{"formula": "hexagonal NiCoP", "xc": "r2SCAN meta-GGA", "volumetric mass density [g/cm³]": 7.81, "decomposition energy (negative if stable) [meV/atom]": -20, "cohesive energy [eV per atom]": 4.76, "total DOS at the Fermi energy [per eV per atom]": 0.28}
{"formula": "Mn2Au", "sg": "I4/mmm", "xc": "DFT (PBE)", "volumetric mass density [g/cm³]": 11.23, "decomposition energy (negative if stable) [meV/atom]": 10, "cohesive energy [eV per atom]": 3.66, "total DOS at the Fermi energy [per eV per atom]": 0.37}
{"formula": "LaAu2", "sg": "P6/mmm", "xc": "DFT (PBE)", "volumetric mass density [g/cm³]": 11.96, "cohesive energy [eV per atom]": 4.26, "total DOS at the Fermi energy [per eV per atom]": 0.80}
{"formula": "Nd2TeS2", "sg": "P-3m1", "xc": "r2SCAN meta-GGA", "volumetric mass density [g/cm³]": 5.47, "decomposition energy (negative if stable) [meV/atom]": -17}
{"formula": "Fe2BaRbO3N", "sg": "P-1", "xc": "r2SCAN meta-GGA", "volumetric mass density [g/cm³]": 4.97, "decomposition energy (negative if stable) [meV/atom]": 21, "cohesive energy [eV per atom]": 4.77}
{"formula": "ordered Cs1.25Rb0.75CaCl4", "sg": "P4mm", "xc": "r2SCAN+rVV10", "volumetric mass density [g/cm³]": 2.88, "decomposition energy (negative if stable) [meV/atom]": 19, "cohesive energy [eV per atom]": 3.85}
{"formula": "AlBa3As3", "sg": "Cmce", "xc": "r2SCAN+rVV10", "volumetric mass density [g/cm³]": 4.86, "decomposition energy (negative if stable) [meV/atom]": -43, "cohesive energy [eV per atom]": 4.09, "observed": "density = 4.87 g/cm³ (orthorhombic, 200 K, from X-ray cell)"}
{"formula": "ZnBa2Sb2", "sg": "Ibam", "xc": "r2SCAN+rVV10", "volumetric mass density [g/cm³]": 5.46, "decomposition energy (negative if stable) [meV/atom]": -58, "cohesive energy [eV per atom]": 3.42}
{"formula": "CrSbTe", "sg": "P21/c", "xc": "r2SCAN+rVV10", "volumetric mass density [g/cm³]": 6.87, "cohesive energy [eV per atom]": 3.20, "total DOS at the Fermi energy [per eV per atom]": 0.124}
{"formula": "Cu2La2O5", "sg": "P42/m", "xc": "r2SCAN meta-GGA", "volumetric mass density [g/cm³]": 6.59, "decomposition energy (negative if stable) [meV/atom]": 23, "cohesive energy [eV per atom]": 5.70}
{"formula": "CaGeSi", "sg": "P63mc", "case": "no spin", "xc": "r2SCAN meta-GGA", "volumetric mass density [g/cm³]": 3.44, "cohesive energy [eV per atom]": 4.02, "total DOS at the Fermi energy [per eV per atom]": 0.10}
{"formula": "MoSeCl3", "sg": "C2/m", "xc": "r2SCAN+rVV10", "volumetric mass density [g/cm³]": 3.98, "decomposition energy (negative if stable) [meV/atom]": 39, "cohesive energy [eV per atom]": 3.51}
{"formula": "Cs2PoO3", "sg": "P-3", "xc": "r2SCAN meta-GGA", "volumetric mass density [g/cm³]": 5.36, "decomposition energy (negative if stable) [meV/atom]": -69, "cohesive energy [eV per atom]": 3.43}
{"formula": "NiMnAs", "sg": "Cmc21", "xc": "r2SCAN meta-GGA", "volumetric mass density [g/cm³]": 7.44, "decomposition energy (negative if stable) [meV/atom]": 42, "cohesive energy [eV per atom]": 3.96, "total DOS at the Fermi energy [per eV per atom]": 0.26}
{"formula": "GaPb2Cl7", "sg": "Cmc21", "xc": "r2SCAN+rVV10", "volumetric mass density [g/cm³]": 4.33, "decomposition energy (negative if stable) [meV/atom]": 15, "cohesive energy [eV per atom]": 3.26}
{"formula": "AuCuF7", "sg": "Imma", "xc": "DFT (PBE)", "volumetric mass density [g/cm³]": 4.44, "decomposition energy (negative if stable) [meV/atom]": -29, "cohesive energy [eV per atom]": 2.75}